DFT results

Task: estimate the rev-vdW-DF2 result for InScTe3 (Cmc2_1).
Answer: vacuum level difference across the freestanding monolayer 0.00 eV

Q: What does r2SCAN+D4 give for Sb3AsTe6 (Cm)?
A: The vacuum level difference across the freestanding monolayer is 0.01 eV.

Q: What does r2SCAN+D4 give for orpiment (diarsenic trisulfide)?
A: The vacuum level difference across the freestanding monolayer is 0.00 eV.

Q: What does r2SCAN+rVV10 give for ZrTeS (P3m1)?
A: The vacuum level difference across the freestanding monolayer is 0.04 eV.